Calculated properties

Mg2MnNCl3 (P3m1); r2SCAN meta-GGA; mean atomic volume: 20 Å³/atom